gaseous SrO, name: strontium monoxide | binary-encounter-Bethe (BEB) theory on G0W0 levels//ωB97X-D3(BJ) (remark: not checked against measurements) | Maxwell-averaged electron ionisation rate coefficient ⟨σv⟩ at T_e = 2 eV: 3.6e-15 m³/s | Maxwell-averaged electron ionisation rate coefficient ⟨σv⟩ at T_e = 3 eV: 1.4e-14 m³/s | Maxwell-averaged electron ionisation rate coefficient ⟨σv⟩ at T_e = 5 eV: 4.4e-14 m³/s | Maxwell-averaged electron ionisation rate coefficient ⟨σv⟩ at T_e = 10 eV: 1.3e-13 m³/s
amorphous In₂O₃, metal with a share of the trapped electrons at interstitial H (charge -1; with two electrons trapped on metals) | r²SCAN (remark: such values missed their lab check, which had only other elements; a learned potential made the glass; most sites may ionize in a larger cell; some sites aren't minima in HSE06; most sites include a lasting rearrangement of the glass; most sites are probably less stable than at charge +1) | ¹¹⁵In NMR quadrupolar coupling magnitude abs(C_Q), averaged over the 12 sites with 5 In–O bonds each: 182 MHz
methylated silica glass (SiCOH) with three Si atoms per methyl group (simulation cell Si₃₀C₁₀O₅₅H₃₀), reaction Si-O + HBr → Si-Br + H-O of one molecule with one Si-O bond, at one 1.62 Å bond picked as typical, with the attacked Si bonded to 4 O, and the leaving O to 2 Si at an angle of 137° to the bond | transition-state theory on r²SCAN+rVV10 (remark: not checked against measurements; the glass is a bond-switching model; rough, as the saddle's unstable mode wasn't resolved; the attacked bond doesn't fully break; no tunnelling or back reaction) | log10 of the pre-exponential factor in s⁻¹ at 900 °C, including the zero-point contribution: 11.9
gas-phase dissociation La(SiMe3)Cl2⁺ → La(SiMe3)Cl⁺ (rearranged) + Cl | ωB97M-V//ωB97X-D3(BJ) (remark: not checked against measurements) | dissociation energy (T = 0 K): 3.71 eV
the reaction NH3* → NH2* + H* on Mo(110) precovered with 2.3 acac per nm², 1.75 nm² cell, acac: acetylacetonate | optB88-vdW//rev-vdW-DF2 (remark: the same calculation in rev-vdW-DF2 missed its lab check on clean surfaces' barriers; the layer has a lower arrangement that the search missed; the clean surface's cell may differ in width) | ΔE_TS relative to the clean surface (gas-phase reference for both): 0.24 eV
Co(CO)₃ + CH₄ → CoH(CH₃)(CO)₃ (gas phase, oxidative addition) | transition-state theory with Eckart tunneling on r²SCAN-D4//ωB97X-D3(BJ) (remark: the same calculation in ωB97M-V missed its lab check on rates; may be far slower at low pressure) | log10 of the high-pressure-limit rate constant (cm³ molecule⁻¹ s⁻¹) at 100 °C: -22.0 | log10 of the high-pressure-limit rate constant (cm³ molecule⁻¹ s⁻¹) at 200 °C: -19.9 | log10 of the high-pressure-limit rate constant (cm³ molecule⁻¹ s⁻¹) at 300 °C: -18.5 | log10 of the high-pressure-limit rate constant (cm³ molecule⁻¹ s⁻¹) at 400 °C: -17.5
PbZrO3 in Pbam, Ge on Zr's site | HSE (remark: the host's gap is unsure) | trap level E_t − E_v (-2/0): 3.22 eV | trap depth E_c − E_t (-2/0): 0.70 eV
4-atom In cluster on θ-TaN(0001) terminated by one monolayer of NH in the next N positions, lowest heaped or upright form | GGA-PBEsol (remark: an idealized termination) | shortest In-In distance in the cluster: 3.08 Å | d_min to surface N: 2.26 Å | net Bader charge of the cluster: 1.85 e | sum of the Hirshfeld spin moments of the cluster atoms: 0.0 Bohr magnetons | E_adh (vs. isolated cluster at its as-adsorbed geometry, positive if bound): 2.38 eV
α-Ga₂O₃:Sn (R-3c) with Sn_Ga on 3.12% of Ga sites, 1.3×10²¹ cm⁻³, periodic array of neutral dopants, at the undoped r2SCAN lattice, no spin-orbit coupling | TASK on r²SCAN geometries (remark: the same calculation in HSE06 missed its lab check) | Fermi energy E_F above the valence-band maximum (VBM): 5.621 eV | electron Drude effective mass: 0.461 m_e | ħω_p: 1.97 eV
pristine Pd(111), surface Pd atom (bonded to 9 Pd, and to 2 C of the adsorbate; 0.1 Å above the adsorbate-free surface's top heavy atom; one of 2 alike) beside intact adsorbed aniline, coverage 0.95 per nm² | RPBE ΔSCF on r²SCAN+rVV10 geometries (remark: its lab check passed, but had no case like this) | Pd 3d5/2 BE (vs. E_F, one-point calibration to experiment): 335.66 eV | Pd 3d5/2 CLS relative to the substrate component: 0.57 eV
CH₃CH₂I* → CH₃CHI* + H* step on ruthenium(0001) carrying 3.1 preadsorbed N,N'-dimethylacetamidinate (Me-amd) ligands per nm², 1.59 nm² cell, Me-amd: N,N'-dimethylacetamidinate | r²SCAN+rVV10//rev-vdW-DF2 (remark: not checked against measurements) | reaction energy with each species adsorbed separately: 1.36 eV
amorphous In-Zn-O with In:Zn = 1:2, O atom (neighbours Zn at 1.92 Å (which has 4 O), Zn at 1.97 Å (4 O), Zn at 1.99 Å (4 O), In at 2.22 Å (6 O); 3.55 Å from the defect) at an O vacancy (charge 0; the missing O was bonded to 4 Zn; nearest metals Zn at 1.6 Å, Zn at 1.7 Å, Zn at 1.8 Å, Zn at 2.4 Å and Zn at 3.4 Å), 1 eV broadening, energy scale calibrated to ZnO's measured peak | r²SCAN with half a core hole (remark: such values missed their lab check; a learned potential made the glass) | leading-edge position of the O K-edge XAS at σ_abs = 0.25 Mb: 531.87 eV | O K-edge XAS intensity-weighted average energy (IWAE, 528–548 eV): 538.76 eV | energy of the 1st of 3 peaks in the oxygen K-edge X-ray absorption spectrum: 534.1 eV | O K-edge XAS peak position (peak 2 of 3): 535.9 eV | O K-edge absorption peak energy (3rd of 3 peaks): 540.7 eV
a-InGaZnO (In:Ga:Zn = 1:2:1), O atom (bonded to 1 Ga and 2 Zn; 2.87 Å from the defect) at an O vacancy holding one H (charge +1; as H on metal; the missing O was bonded to 1 In, 1 Ga and 1 Zn; nearest metals Zn at 2.0 Å, Ga at 2.0 Å, In at 2.9 Å, Ga at 3.1 Å and Ga at 3.2 Å) | r²SCAN (remark: not checked against measurements; a learned potential made the glass; without the cell's charged background, about 0.2 eV higher per unit of positive charge; with the core hole its sign may differ) | initial-state contribution to the O 1s binding energy shift from the average over O atoms in the defect-free film: -0.01 eV | O 1s binding energy shift in the initial-state approximation, relative to the same atom without the defect: 0.35 eV
gallium and vanadium co-doped tetragonal-phase ZrO₂ (P42/nmc), at 6.25% and 6.25% of cation sites, respectively, stress-free, one quasi-random Zr28Ga2V2O64 cell | HSE06 on r²SCAN+rVV10 geometries (remark: not checked against measurements; the tetragonal cell is distorted, and is tetragonal only on average) | calculated band gap (counting any defect levels): 4.05 eV
polar orthorhombic (Pca21) HfO2 with Al on 12.5% of the cation sites and compensating vacancies on 3.12% of the O sites, clamped to the polar phase's (001) plane at 0% biaxial strain, in its own lowest orientation, one quasi-random Hf28Al4O62 cell | r²SCAN+rVV10 (remark: not checked against measurements; a more distorted form of the stress-free polar phase is lower) | energy difference from the polar Pca2_1 film, E − E_film(Pca2_1): 0.0 meV per formula unit
tetragonal Al3 Ta1 in I4/mmm, D022 structure, in biaxial tension in (110), equal strains in the plane, free along its normal | GGA-PBEsol (remark: past the first instability in r2SCAN) | mean in-plane true stress σ_∥ (biaxial ε = 14%): 24.1 GPa | mean in-plane true stress σ_∥ (biaxial ε = 16%): 24.8 GPa | mean in-plane true stress σ_∥ (biaxial ε = 18%): 25.1 GPa | mean in-plane true stress σ_∥ (biaxial ε = 20%): 25.1 GPa | mean in-plane true stress σ_∥ (biaxial ε = 22%): 24.8 GPa | mean in-plane true stress σ_∥ (biaxial ε = 24%): 24.4 GPa
asymmetric high-angle Σ27 GB in fcc Ir (35.4°) with (1 4̄ 1) and (1̄1 4̄ 5) terminating planes and interstitial C, site ranked 76 of 148 from the most stable by a learned potential, 1.06 solute atoms per nm² | LAK + Landauer transport (remark: the same calculation in r2SCAN missed its lab check on pure metals' clean boundaries; the solute changed the boundary's structure) | ΔRA relative to the clean boundary: 0.056 fΩ m² | Sharvin-corrected specific resistance: 0.705 fΩ m² | 1 − T̄ for electrons incident from the (1 4̄ 1) grain (T̄ = mean transmission probability): 58.9 % | 1 − T̄ for electrons incident from the (1̄1 4̄ 5) grain (T̄ = mean transmission probability): 58.2 % | G/A (Landauer): 0.8302 ×10¹⁵ S/m²
interstitial Au in amorphous InGaZnO₄, charge +1, Fermi level at mid-gap, mean over cells' lowest sites | PBEsol on r²SCAN geometries (remark: not checked against measurements; a learned potential made the glass) | solution energy with respect to elemental bulk Au: 0.31 eV | E_sol (ref. free Au atom): -3.42 eV
the aqueous cleavage of the Si-C bond of Si(OH)2F-CH3 (a cluster model of a low-k organosilicate) by water (helped by NH3), 3 further explicit waters, etchant at 1 mol/L, associative path | LC-ωPBE-D3(BJ)/SMD//B3LYP-D4 (remark: this method missed its lab check) | Gibbs free energy barrier at 25 °C (largest rise from the reactants or any preceding minimum): 157.3 kJ/mol | log10 k (Eyring, per bond, k in s⁻¹, 25 °C, 1 M etchant): -14.8
polar orthorhombic (Pca21) HfO₂ with Ca on 3.12% of the cation sites and Mo on 3.12% of the cation sites, stress-free, one quasi-random Hf30CaMoO64 cell | r²SCAN+rVV10 | V/N_cation: 33.21 Å3 | ⟨δ_polar⟩ of the anions from fluorite sites: 0.284 Å
monoclinic HfO₂, Sc substituting for Hf complexed with La substituting for Hf, charge -1, spin 1/2, about C1 symmetry, nucleus: La with 7 O at 2.23 to 2.47 Å, part of the defect, 2.35 Å from the atom with the most spin | HSE (remark: this charge is never the stable one) | net spin within the atom's Voronoi cell: 0.024 electrons | s-orbital spin population in the atom's PAW sphere: 0.003 electrons | p-orbital spin population in the atom's PAW sphere: 0.015 electrons | d contribution to the site's PAW-sphere spin magnetisation: 0.005 electrons | N_f↑ − N_f↓ in the atom's PAW sphere: 0.003 electrons
Hf1 O4 Zr1 in P2₁, Ta substituting for Hf, an ordered alloy, in the growth that favours it most, with chemical potentials relative to the elements of -0.09 eV for Ta and -2.83 eV for Hf | r²SCAN with HSE06 band edges (remark: an unsure finite-size correction; not checked against measurements) | E_f(q = -5, E_F = E_VBM): 26.13 eV
Rh in Fm-3m, cleavage through a sheet of interstitial H in the (111) plane, 5.33 H per nm² or 1 per 3 primitive cells of the plane, neutral cell, cut between atomic planes 2.19 Å apart | r²SCAN (remark: not checked against measurements; r2SCAN probably overstates the clean faces' magnetism) | change in unrelaxed cleavage energy per H atom with respect to the pristine crystal: -0.74 eV | theoretical cohesive strength for rigid-block separation: 31.0 GPa | relative change in maximum cleavage stress compared with the pristine crystal: -10.7 %
Mg substituted for one Si atom 2.7 Å below the Si-terminated hexagonal MoSi₂(101̄1) surface | rev-vdW-DF2 (remark: this method missed its lab check on pure metals) | formation energy of substitutional Mg on the Si site (referenced to the elemental solids): 1.14 eV | segregation energy relative to the equivalent site 4.5 Å below the surface (negative if this site is favored): -0.12 eV
hydrogenated amorphous silicon carbide (SiC:H) with 42% H (modelled as Si40C44H60), reaction Si-H + HBr → Si-Br + H2 of one molecule with one Si-H bond, at one 1.49 Å bond picked for a low transition state, with the attacked Si bonded to 1 H and 3 C, and the leaving H to 1 Si | PBE0-D3(BJ) on r²SCAN+rVV10 geometries (remark: the glass is a bond-switching model) | calculated Γ-point band gap of the cell before the molecule is introduced: 4.32 eV | calculated Γ–Γ gap of the periodic cell at the reactant-complex geometry: 4.34 eV | calculated E_LUMO − E_HOMO at Γ for the TS cell: 4.03 eV | calculated product-state energy gap of the cell at the Gamma point: 4.31 eV
bare W(110), surface W atom (bonded to H and 10 W; level with the adsorbate-free surface's top heavy atom) beside intact adsorbed ZnEt2, coverage 0.88 per nm² | PBEsol ΔSCF on r²SCAN+rVV10 geometries (remark: its lab check passed, but had no case like this; at best metastable, as a reacted form is lower) | W 4f7/2 BE (vs. E_F, one-point calibration to experiment): 31.21 eV | W 4f7/2 CLS relative to the substrate component: -0.19 eV
HF/fluorinated anatase TiO₂(001) at 4.7 HF per nm², with 4.7 terminal F per nm², 1.28 nm² cell | r²SCAN+rVV10 (remark: a rebuilt layer, which a real surface needn't reach; from a provisional projection) | ICOHP(H-O), mean for added H bonded to 1 O: -8.51 eV | mean BO(H–O) by ICOBI, added H bonded to 1 O: 0.65
cubic BAs in F-43m, vacancy of As, net spin 1 μB at charge 0 and 0 μB at charge -1 | DD-r²SCAN (remark: the same atoms are lower as another defect; the spin is unsure; may be a broken-symmetry spin state; such values missed their lab check) | emission FWHM at 0 K for electron capture in charge state 0: 0.10 eV | spectral width of the emission at T = 0 K (h⁺ capture, initial q = -1): 0.10 eV
4H-SiC, Ga substituting for C, 4H polytype, hexagonal (h) C site, charge +1, 2 unpaired electrons | r²SCAN + T-matrix (remark: not checked against measurements; the defect's scattering is probably a little low; a charged defect's resonance can depend on the cell's size; leaves out scattering by the defect's spin or reorientation) | lowest resonance frequency in phonon scattering from the phase shifts, including broad resonances: 4.2 THz
substitutional Al on Si sites at the MoSi₂(110)/TaN(0001) interface (tetragonal MoSi₂, Ta-terminated WC-type TaN), one solute atom per 0.71 nm², matched at 4:9 surface cells, rotated by 0.1°, TaN strained by 2.8% and 2.5% | r²SCAN (remark: not checked against measurements; an idealized interface, with no sites tried inside the TaN; the host has moments that may be an artifact; the conductor would break within itself first) | E_FS^seg, bulk MoSi₂ substitutional site to MoSi₂ fracture surface (negative if bound): -0.28 eV
Ir self-diffusion along the coincidence interface of Ir(111) with β-Si3N4(0001), matched at 25:3 surface cells, rotated by 30°, Si3N4 strained by 3.2% and 3.2% | RPBE (remark: the same calculation in r2SCAN missed its lab check; an idealized interface) | Ir vacancy migration energy along [1̄01]: 2.21 eV | Ir vacancy migration energy along [12̄1]: 2.21 eV | Ir self-interstitial migration energy along [1̄01]: 3.64 eV | Ir self-interstitial migration energy along [12̄1]: 3.64 eV
aqueous oxidation of the Si-As bond of SiH2(OH)-AsH2 (a cluster model of arsenic-doped silicon) by H2O2 with HCl, 3 further explicit waters, etchant at 1 mol/L, its parts already together, multistep oxidation | ωB97M-V/SMD//B3LYP-D4 (remark: this method missed its lab check) | gas-phase electronic energy component of the Gibbs free energy of activation at 25 °C: 38.6 kJ/mol | implicit-solvent correction to the activation free energy at 25 °C: -0.9 kJ/mol | ZPE correction to the activation free energy at 25 °C: 1.6 kJ/mol | thermal enthalpy contribution to ΔG‡ at 25 °C: 0.6 kJ/mol | −TΔ‡S (25 °C): 49.2 kJ/mol